Within rev-vdW-DF2//r2SCAN+rVV10, the reaction HfCl4 → HfCl3* + Cl* at a full inhibitor layer of diethyl disulfide (bound by Et2S2 → 2 C2H5S*; 2.7 per nm²) on bare Cu(111) (1.48 nm² cell) (remark: not checked against measurements; an unconfirmed saddle; the inhibitors move aside, over an unknown barrier) is found to have a ΔETS (vs. separated reactants) of 0.33 eV, an ETS − EIS, with the adsorbed state as initial state (IS) of 0.73 eV and a ΔETS, inhibited minus uninhibited surface, each at its best site of 0.97 eV.

The reaction O-H* + Si(nPr)Cl3 → O-Si(nPr)Cl2* + HCl (Si(nPr)Cl3 = trichloro(propyl)silane) on amorphous HfO2 with 6.7 OH/nm² (lateral cell area: 1.19 nm²) was studied in ωB97M-V//r2SCAN+rVV10 (remark: r2SCAN+rVV10 missed its lab check on barriers; a higher saddle may lie on the way; one patch of a glass that a learned potential made; other bonds change too; the saddle may be that of another motion), where its ΔETS (vs. separated reactants) equals -0.65 eV and its max ΔE‡ from a minimum on the path equals 0.81 eV.

Within optB88-vdW//r2SCAN+rVV10, the reaction Ru(tmm)(CO)3 → Ru(tmm)(CO)2* + CO* (Ru(tmm)(CO)3 = tricarbonyl(trimethylenemethane)ruthenium) at a full inhibitor layer of acetone (bound by acetone → C3H5O* + ½ H2; 3.4 per nm²) on clean TiN(100) surface (lateral cell area: 1.78 nm²) (remark: not checked against measurements; from a constrained structure, not a true saddle) is found to have a ΔETS (vs. separated reactants) of 0.77 eV and a ΔETS, inhibited minus uninhibited surface, each at its best site of 1.34 eV.

The reaction HfCp(OMe)3 → Hf(C5H5)(OMe)2* + OMe* (HfCp(OMe)3 = (cyclopentadienyl)trimethoxohafnium) at a full inhibitor layer of aniline (bound by aniline → C6H6N* + ½ H2; 2.7 per nm²) on bare (110) face of tungsten (lateral cell area: 1.48 nm²) was studied in rev-vdW-DF2//r2SCAN+rVV10 (remark: not checked against measurements; from a constrained structure, not a true saddle), where its ΔETS (vs. separated reactants) equals 2.32 eV, its ETS − EIS, with the adsorbed state as initial state (IS) equals 3.08 eV and its ΔETS, inhibited minus uninhibited surface, each at its best site equals 5.09 eV.

Within optB88-vdW//r2SCAN+rVV10, the reaction O-H* + Ru(EtCp)2 → O-Ru(EtCp)* + EtCpH (Ru(EtCp)2 = bis(ethylcyclopentadienyl)ruthenium) at a full inhibitor layer of (dimethylamino)dimethyl(3,3,3-trifluoropropyl)silane (bound by SiMe2(C2H4CF3)(NMe2) + H* → SiC5H10F3* + C2H7N; 2.1 per nm²) on amorphous SiO2 with 4.1 OH/nm² (lateral cell area: 1.45 nm²) (remark: not checked against measurements; an unconfirmed saddle; one patch of a glass that a learned potential made; the slab has a lower form) is found to have a ΔETS (vs. separated reactants) of 1.62 eV and an ETS − EIS, with the adsorbed state as initial state (IS) of 2.71 eV.

The reaction [C4H6O2]H* + RuO4 → [C4H6O2]ORuO2(OH)* at a full inhibitor layer of butanoic acid (bound by nPrCOOH → C4H7O2* + ½ H2; 6.3 per nm²), less one molecule per cell, on bare (0001) face of ruthenium (lateral cell area: 1.57 nm²) was studied in rev-vdW-DF2//r2SCAN+rVV10 (remark: not checked against measurements; an unconfirmed saddle), where its ΔETS (vs. separated reactants) equals 0.68 eV.

The reaction O-H* + MoCl5 → O-MoCl4* + HCl at a full inhibitor layer of (dimethylamino)dimethyl(3,3,3-trifluoropropyl)silane (bound by SiMe2(C2H4CF3)(NMe2) + H* → SiC5H10F3* + C2H7N; 1.8 per nm²) on amorphous Al2O3 with 7.2 OH/nm² (lateral cell area: 1.11 nm²) was studied in optB88-vdW//r2SCAN+rVV10 (remark: not checked against measurements; an unconfirmed saddle; one patch of a glass that a learned potential made; the slab has a lower form), where its ΔETS (vs. separated reactants) equals 0.32 eV, its ETS − EIS, with the adsorbed state as initial state (IS) equals 1.19 eV and its ΔETS, inhibited minus uninhibited surface, each at its best site equals 1.55 eV.

The reaction MoCl5 → MoCl4* + Cl* at a full inhibitor layer of 3-hexyne (bound by hexyne → C6H9* + ½ H2; 3.2 per nm²) on bare c-TaN(100) (distorted) (lateral cell area: 1.54 nm²) was studied in optB88-vdW//r2SCAN+rVV10 (remark: not checked against measurements; from a constrained structure, not a true saddle; its electronic state is in doubt; the ideal slab's distortion is peculiar to this cell; the inhibitors move aside, over an unknown barrier; the top may be a constrained point on the way into the layer), where its ΔETS (vs. separated reactants) equals 0.19 eV and its ΔETS, inhibited minus uninhibited surface, each at its best site equals 6.93 eV.

The reaction MoO2Cl2 → MoO2Cl* + Cl* at a full inhibitor layer of (dimethylamino)dimethyl(octyl)silane (bound by SiMe2(nOct)(NMe2) → SiC12H28N* + ½ H2; 2.6 per nm²) on bare (110) face of molybdenum (lateral cell area: 1.54 nm²) was studied in rev-vdW-DF2//r2SCAN+rVV10 (remark: not checked against measurements; the inhibitors move aside, over an unknown barrier; the top may be a constrained point on the way into the layer), where its ΔETS (vs. separated reactants) equals 0.67 eV.

Within optB88-vdW//r2SCAN+rVV10, the reaction O-H* + Mo(NMe2)4 → O-Mo(NMe2)3* + HNMe2 (Mo(NMe2)4 = tetrakis(dimethylamido)molybdenum) on amorphous RuO2 film on Ru(0001) bearing 3.8 OH/nm² (model of the native oxide on Ru) (lateral cell area: 1.57 nm²) (remark: r2SCAN+rVV10 missed its lab check on barriers; a lower path may exist; its electronic state is in doubt; one patch of a glass that a learned potential made) is found to have a ΔETS (vs. separated reactants) of -3.63 eV.